DFT results

At the r2SCAN meta-GGA level, the S_N defect (site 2 of 5) in CsSrN9 [#15] (1 in 36) shows a total magnetic moment per cell of 1 Bohr magnetons and a maximum atom-resolved spin moment of 0.215 Bohr magnetons.
At the HSE06 hybrid DFT level, a neutral As vacancy (site 7 of 7) in Ga3Al5PAs7 [Pm] (32-atom cell) (remark: doubtful) shows a total magnetic moment per cell of 0.500 Bohr magnetons and a maximum atom-resolved spin moment of 0.048 Bohr magnetons.
According to r2SCAN meta-GGA, the Te_Cl defect in PdSe6Cl2 [#14] (12.5% Te) has a total magnetic moment per cell of 1 Bohr magnetons and a maximum atom-resolved spin moment of 0.304 Bohr magnetons.
At the r2SCAN+rVV10 level, a neutral Ru vacancy in NaSr2RuO6 [P21/c] (40-atom cell) shows a total magnetic moment per cell of 4 Bohr magnetons and a maximum atom-resolved spin moment of 0.819 Bohr magnetons.
At the rVV10+SOC level, the Zn_Cr defect in NaCaCrH6 [#216] (1 in 4) shows a total magnetic moment per cell of 9.999 Bohr magnetons, a maximum atom-resolved spin moment of 2.759 Bohr magnetons and a largest magnitude of the atomic orbital moment μL of 0.013 Bohr magnetons.
At the DFT (PBEsol) level, the Cl_O defect (5-fold site) in Na2AuCoO4 [#38] (1 in 16) (remark: not the ground state) shows a total magnetic moment per cell of 9 Bohr magnetons and a maximum atom-resolved spin moment of 2.355 Bohr magnetons.
According to r2SCAN meta-GGA, the Li_Bi defect in R-phase BFO (1 in 8) has a total magnetic moment per cell of 2 Bohr magnetons and a maximum atom-resolved spin moment of 3.879 Bohr magnetons.
At the r2SCAN+rVV10 level, the Mo_Mg defect (4-fold site) in magnesium boron nitride (Mg3BN3) [#194] (1 in 24) shows a total magnetic moment per cell of 2 Bohr magnetons.
According to v2-sregTM, As substituting for Si in Co3Al3Si [R-3m] (1 in 4) (remark: doubtful) has a total magnetic moment per cell of 5.301 Bohr magnetons.
At the r2SCAN meta-GGA level, the Cl_F defect (site 1 of 5) in NaHf2VF11 [#12] (1 in 22) shows a total magnetic moment per cell of 6 Bohr magnetons and a maximum atom-resolved spin moment of 2.423 Bohr magnetons.
At the BEEF-vdW level, NbZn7Se8 [#8] (close pair) (remark: doubtful: the moment doesn't fit the electron count, so bands are partly filled on this k-mesh) shows a total magnetic moment per cell of 2.189 Bohr magnetons and a maximum atom-resolved spin moment of 0.863 Bohr magnetons.
According to DFT (PBEsol), the Sb_S defect (site 5 of 8) in MgCd4Zn3S8 [#156] (1 in 24) (remark: doubtful: the moment doesn't fit the electron count, so bands are partly filled on this k-mesh) has a total magnetic moment per cell of 0.750 Bohr magnetons and a maximum atom-resolved spin moment of 0.168 Bohr magnetons.
At the vdW-DF-cx level, Rh substituting for Mg in wolframite-type MgWO4 [P2/c] (1 in 4) (remark: doubtful: the moment doesn't fit the electron count, so bands are partly filled on this k-mesh) shows a total magnetic moment per cell of 0.863 Bohr magnetons and a maximum atom-resolved spin moment of 0.465 Bohr magnetons.
According to HSEsol, the Si_Al defect in TaFe2Al [#123] (1 in 8) (remark: doubtful) has a total magnetic moment per cell of 1.001 Bohr magnetons.
At the r2SCAN meta-GGA level, the V_Li (q = 0) defect (site 2 of 2) in Li3IrO4 [#2] (32-atom cell) (remark: doubtful) shows a total magnetic moment per cell of 0.998 Bohr magnetons.
At the HSE06 hybrid DFT level, Sn substituting for As (site 2 of 2) in In4As3Sb [I-42m] (1 in 12) (remark: doubtful) shows a total magnetic moment per cell of 1 Bohr magnetons.